Calculations on monoclinic TiZrAg₂Y₂S₈ (C2/m, no. 12) with DFT (r2SCAN) yield an electron band mass of 0.44 m0.

Calculations on tetragonal Ta₂ZnO₆ (P4₂/mnm, no. 136) with DFT (PBEsol) yield an electron band mass of 0.92 m0.

Calculations on triclinic BiSb₃Ge₂O₁₀ (P1, no. 1) with DFT (r2SCAN) (remark: doubtful) yield an electron band mass of 0.70 m0.

With r²SCAN+rVV10, we obtain for orthorhombic Pb₂CsCl₅ (Immm, no. 71) an electron band mass of 0.44 m0.

Calculations on a sheet of SnGeSb4Te8 (C2/m) (1 layer) with DFT (r2SCAN) yield an electron band mass of 0.10 m0.

Calculations on monoclinic Al₃Ga₂AsSb₄ (Cm, no. 8) with r²SCAN+D3(BJ)-ATM (remark: doubtful) yield an electron band mass of 0.17 m0.

With r²SCAN+rVV10, we obtain for monoclinic Nb₂Mg₂O₇ (C2/m, no. 12) an electron band mass of 1.95 m0.

With HSEsol, we obtain for hexagonal NaRb₂As (P6₃/mmc, no. 194) an electron band mass of 0.13 m0.

With vdW-DF2, we obtain for Mg2GeO4 (Fddd) an electron band mass of 0.35 m0.

With rev-vdW-DF2, we obtain for BaCaB4F16 (C2/m) an electron band mass of 1.07 m0.

With optB88-vdW, we obtain for monoclinic Ti₂HfMg₃N₆ (C2/m, no. 12) (remark: doubtful) an electron band mass of 0.42 m0.

With DFT (PBEsol), we obtain for cubic HgBe₃Se₄ (P4̄3m, no. 215) an electron band mass of 0.14 m0.

With DFT (PBEsol), we obtain for normal spinel Ga₂MnO₄ (remark: not the ground state) an electron band mass of 0.17 m0.

Calculations on an atomically thin sheet of trigonal TeAsCl (P3m1, no. 156) (1 layer) with DFT (LDA) yield an electron band mass of 0.15 m0.

With DFT (r2SCAN), we obtain for monoclinic Bi₃Ac₂Li₄Rb₂Sb (Cm, no. 8) (remark: doubtful) an electron band mass of 0.65 m0.

With DFT (LDA), we obtain for orthorhombic Bi₄ZnMgBa₄ (I222, no. 23) an electron band mass of 0.62 m0.

With DFT (r2SCAN), we obtain for orthorhombic Li₂RbCsBr₄ (Imm2, no. 44) an electron band mass of 0.39 m0.

With DFT (r2SCAN), we obtain for BeZnSn2As4 (I-4) an electron band mass of 0.07 m0.

With WC, we obtain for Al2InSi3C3N3 (P31m) an electron band mass of 0.35 m0.

Calculations on K4InCl5 (I4/m) with vdW-DF2 yield an electron band mass of 0.66 m0.

With HISS+SOC, we obtain for an atomically thin sheet of monoclinic SnSr₂I₆ (C2/m, no. 12) (2 layers) an electron band mass of 0.49 m0.

Calculations on orthorhombic Pb₂Cs₄Cl₄I₃Br (Amm2, no. 38) with BEEF-vdW yield an electron band mass of 0.38 m0.

With DFT (PBEsol), we obtain for tetragonal AlGaSrSe₄ (P4/nbm, no. 125) an electron band mass of 0.30 m0.

Calculations on B4PAs2Sb (Cm) with DFT (PBEsol) (remark: doubtful) yield an electron band mass of 0.30 m0.

Calculations on hexagonal HfK₂F₆ (P6̄2m, no. 189) with hybrid DFT (HSE06) yield an electron band mass of 0.62 m0.

Calculations on GaAlNP (Pmc21) with DFT (r2SCAN) yield an electron band mass of 0.27 m0.

Calculations on MgMnBi2S4Br2 (C2/m) with TASK (remark: not the ground state; doubtful) yield an electron band mass of 0.52 m0.

Calculations on monoclinic Zn₅MgCd₂Te₈ (Cm, no. 8) with hybrid DFT (HSE06) yield an electron band mass of 0.12 m0.

With DFT (LDA), we obtain for monoclinic AlFeKH₆ (C2, no. 5) an electron band mass of 1.40 m0.

Calculations on monoclinic Al₄In₄Se₃S₅ (Pm, no. 6) with rev-vdW-DF2 (remark: doubtful: the result may have an error that comes from the set-up or the analysis) yield an electron band mass of 0.30 m0.

Calculations on a sheet of BeTlSbCl6 (P3) (1 layer) with DFT (r2SCAN) yield an electron band mass of 5.75 m0.

Calculations on monoclinic Cd₆Te₅Se (Cm, no. 8) with DFT (PBEsol) yield an electron band mass of 0.05 m0.